First-principles data

Crystal & Symmetry & Functional & Remark & Formation energy [eV atom⁻¹] \\
\hline
Al₂Os₃Cr & Cmmm, #65 & SevenNet-0 (machine-learned potential) & - & -0.3 \\
C₁₈H₁₀F₂N₂Se₄ & P-1, #2 & HSE06+D3(BJ) & doubtful: it includes the strain energy of another functional's geometry & 0.0 \\
MoNi₂Te₆ & C2/m, #12 & SevenNet-0 (machine-learned potential) & not the ground state; doubtful: it includes the strain energy of another functional's geometry & -0.2 \\
ScGe2BiTe5 & R3m & optPBE-vdW & - & -0.4 \\
Re3PtS4Te4 & R3m & DFT-HSE06 & doubtful: it includes the strain energy of another functional's geometry & -0.4 \\
Ti₂SnSe₆ & C2/m, #12 & HSE06+D3(BJ) & doubtful: it includes the strain energy of another functional's geometry & -0.9 \\
Zn₂STe & I-42d, #122 & MACE-MPA-0 (machine-learned potential) & - & -0.6 \\
GaAu₂PdSc₄ & R-3m, #166 & DFT-HSE06 & - & -0.9 \\
RhCo2Ir9 & P4/mmm & DFT-PBEsol & - & 0.0 \\
RuTiAs & P-62m, #189 & DFT-r2SCAN & - & -0.8 \\
Ni₅In & P-62m, #189 & DFT-PBEsol & - & 0.0 \\
Cu₃Al₂Co₂ & I4mm, #107 & DFT-HSE06 & doubtful: it includes the strain energy of another functional's geometry & -0.2 \\
RhCo3 & Imm2 & MS-B86bl & doubtful: it includes the strain energy of another functional's geometry & 0.0 \\
InNbPt2 & P4/mmm & PET-OMAD-S (machine-learned potential) & - & -0.5 \\
Co3Al2Se6 & R3 & MACE-MPA-0 (machine-learned potential) & - & -0.4 \\
Zn₄Li₆Sr & P-6m2, #187 & vdW-DF-C09 & - & -0.1 \\
LuNaTe₂ & R-3m, #166 & vdW-DF-cx & doubtful: it includes the strain energy of another functional's geometry & -1.3 \\
Ca₆Eu & R-3, #148 & PET-OMat-S (machine-learned potential) & - & 0.0 \\
Fe3PtNi12 & P4/mmm & DFT-PBEsol & - & -0.1 \\
RuMnP & P-62m, #189 & DFT-r2SCAN & not the ground state & -0.7 \\
RuTa₇ & I4/mmm, #139 & RPA@r2SCAN & - & -0.1 \\
C₂₈H₁₀F₈S₄ & P2₁/c, #14 & r2SCAN+D3(BJ)+SOC & - & -0.3 \\
CdNiAu₄ & P4/mmm, #123 & DFT-HSE06 & doubtful: it includes the strain energy of another functional's geometry & 0.0 \\
Ag3CuIn4Te8 & P-4 & DFT-r2SCAN & - & -0.4 \\